crystal  space group  case  method  remark  result
A-La₂O₃  -  +3% shear strain between [1-100] and [0001]  TASK  doubtful  harmonic average of the effective mass of holes over crystal directions 2.123 m0
monoclinic Mn₂CoS₂O₄  Cm  -  rVV10  doubtful  spin polarization around the Fermi energy 82.49 %
rhombohedral HfSn₃S₇Se  R3m  -  HSE06  doubtful  harmonic average of the effective mass of holes over crystal directions 1.183 m0
monoclinic TlInCl₆  C2  -3.6% biaxial strain in the (001) plane, other dimensions held  M05  -  calculated smallest direct gap 5.086 eV